Q: What does r²SCAN give for Fe<sub>2</sub>Ge (space group I4/mmm)?
A: The enthalpy of formation is 0.02 eV/atom.

Q: What does r2SCAN+rVV10 give for CsNBr (space group P-3m1)?
A: The enthalpy of formation is -1.33 eV/atom.

Task: estimate the r²SCAN result for LiYAs2O7 (space group C2).
Answer: enthalpy of formation -2.14 eV/atom

Q: What does r2SCAN+U give for Cs<sub>2</sub>LiCeI<sub>6</sub> (space group Fm-3m)?
A: The enthalpy of formation is -1.71 eV/atom.

Task: estimate the r²SCAN result for Cs<sub>3</sub>NaW<sub>2</sub>O<sub>8</sub> (space group P-3m1).
Answer: enthalpy of formation -2.36 eV/atom

Q: What does r²SCAN give for Ni<sub>2</sub>InSn (space group Pmm2)?
A: The enthalpy of formation is -0.21 eV/atom.

Q: What does r2SCAN+U give for monoclinic NaPu2F9 (space group Cc, no. 9)?
A: The enthalpy of formation is -3.78 eV/atom.

Q: What does r²SCAN give for VNi9In2 (space group P4/mmm)?
A: The enthalpy of formation is -0.12 eV/atom.

Q: What does r²SCAN give for SrMg<sub>2</sub>Ge (space group P4/nmm)?
A: The enthalpy of formation is -0.40 eV/atom.

Q: What does r²SCAN give for Ni<sub>6</sub>Cu<sub>2</sub>N (space group Fm-3m)?
A: The enthalpy of formation is 0.01 eV/atom.

Q: What does r²SCAN give for reznitskyite (CaMgVO<sub>4</sub>F)?
A: The enthalpy of formation is -3.21 eV/atom.

Q: What does r²SCAN give for Y<sub>2</sub>Nb<sub>3</sub>Ge<sub>4</sub> (space group Pnma)?
A: The enthalpy of formation is -0.82 eV/atom.

Q: What does r2SCAN+rVV10 give for C<sub>13</sub>H<sub>18</sub>N<sub>6</sub>O (space group P-1)?
A: The enthalpy of formation is -0.08 eV/atom.

Task: estimate the r²SCAN result for Mg<sub>2</sub>In<sub>12</sub>Sn<sub>5</sub> (space group C2/m).
Answer: enthalpy of formation 0.04 eV/atom

Q: What does r²SCAN give for Ta6Mo (space group C2/m)?
A: The enthalpy of formation is -0.07 eV/atom.

Task: estimate the r²SCAN result for Mg2Co6C (space group Fm-3m).
Answer: enthalpy of formation 0.16 eV/atom

Task: estimate the r²SCAN result for AgScS<sub>2</sub> (space group R3m).
Answer: enthalpy of formation -1.43 eV/atom

Q: What does r2SCAN+U give for Sr<sub>4</sub>LaMn<sub>5</sub>O<sub>15</sub> (space group C2/m)?
A: The enthalpy of formation is -2.64 eV/atom.

Task: estimate the r²SCAN result for Y<sub>2</sub>Au<sub>4</sub>Zn<sub>3</sub>In (space group P-4m2).
Answer: enthalpy of formation -0.56 eV/atom

Task: estimate the r²SCAN result for Mg<sub>5</sub>CuAg<sub>2</sub> (space group Pbam).
Answer: enthalpy of formation -0.11 eV/atom

Task: estimate the r²SCAN result for CaAg<sub>2</sub>SnF<sub>8</sub> (space group P2/m).
Answer: enthalpy of formation -2.54 eV/atom

Task: estimate the r²SCAN result for Sr2BiVO6 (space group Cmc21).
Answer: enthalpy of formation -2.68 eV/atom

Task: estimate the r²SCAN result for LaNiAl<sub>3</sub> (space group Pnma).
Answer: enthalpy of formation -0.58 eV/atom

Q: What does r2SCAN+rVV10 give for RbKMnS<sub>3</sub> (space group P-1)?
A: The enthalpy of formation is -1.10 eV/atom.

Task: estimate the r²SCAN result for LiPaTiO<sub>5</sub> (space group C2/c).
Answer: enthalpy of formation -3.29 eV/atom

Task: estimate the r²SCAN result for LaNiAgGe2 (space group I-4m2).
Answer: enthalpy of formation -0.52 eV/atom

Q: What does r²SCAN give for SrYIn<sub>6</sub> (space group P4/mmm)?
A: The enthalpy of formation is -0.45 eV/atom.

Q: What does r²SCAN give for CePtGe<sub>2</sub> (space group Immm)?
A: The enthalpy of formation is -0.96 eV/atom.

Q: What does r²SCAN give for Cs3KOs2O8 (space group P-3m1)?
A: The enthalpy of formation is -1.53 eV/atom.

Q: What does r²SCAN give for Zr<sub>5</sub>Al (space group P4/mmm)?
A: The enthalpy of formation is -0.11 eV/atom.

Task: estimate the r²SCAN result for Sr<sub>2</sub>NiIr<sub>3</sub>Ga<sub>4</sub> (space group P-4m2).
Answer: enthalpy of formation -0.58 eV/atom

Q: What does r2SCAN+U+rVV10 give for Rb<sub>2</sub>LiCrCl<sub>6</sub> (space group P-3m1)?
A: The enthalpy of formation is -1.95 eV/atom.